{"compound": "a Si vacancy near the interface of SiO2 on 4H-SiC(11-20)", "system": "3.8 Å into the 4H-SiC from interface 1, at a site bonded to 4 C", "method": "TASK", "remark": "one site in one model; the defect moves or rebonds away from this site; the same calculation in HSE06 missed its lab check", "Hubbard U of the defect level, U_eff, with q = +1 as the middle charge state [eV]": 0.92, "Hubbard U of the defect level, U_eff, with q = 0 as the middle charge state [eV]": -0.85, "Hubbard U of the defect level, U_eff, with q = -1 as the middle charge state [eV]": 1.04}